Computed values

[optB88-vdW//rev-vdW-DF2] NH₃(ads) → NH₂(ads) + H(ads) on Mo(321) at a N(CH₃)₂ precoverage of 3.6 nm⁻², cell cross-section 1.11 nm^2 (remark: the same calculation in rev-vdW-DF2 missed its lab check on clean surfaces' barriers; any barrier to entering the layer is left out): energy of the transition state relative to the gas-phase reactant = -0.04 eV
[rev-vdW-DF2] reaction Ir(C2H4)2(Cp)* → Ir(C2H4)(Cp)* + C2H4* on Ir(211) precovered with 5.5 H per nm², cell cross-section 1.82 nm^2 (remark: this method missed its lab check on clean surfaces' barriers): energy of the transition state relative to the gas-phase reactant = -2.72 eV
[optB88-vdW//rev-vdW-DF2] the reaction H2O2* → OOH* + H* on Rh(111) precovered with 1.9 (EtCp) per nm², 1.57 nm² cell (remark: the same calculation in rev-vdW-DF2 missed its lab check on clean surfaces' barriers; any barrier to entering the layer is left out; a reactant or product has no intact minimum): energy of the transition state relative to the gas-phase reactant = -0.20 eV
[rev-vdW-DF2] H elimination from adsorbed Ru(dmpd)2, Ru(dmpd)2* → Ru(CH₃C(CH₂)CHC(CH₂)CH₂)(dmpd)* + H*, on Ru(10-15) at a CO precoverage of 5.9 nm⁻², 1.69 nm² cell, dmpd: 2,4-dimethylpentadienyl (remark: this method missed its lab check on clean surfaces' barriers; any barrier to entering the layer is left out): energy of the transition state relative to the gas-phase reactant = -3.20 eV